Simulation summary

MoCuAl2 (space group P4/mmm, No. 123), neutral Mo_Cu, 32-atom cell | r²SCAN | electronic DOS in a window of about ±0.4 eV centered on the Fermi energy: 0.439 states/eV per atom | electron spin polarization in an energy window around EF: 21.11 % | largest on-site spin moment: 0.624 μB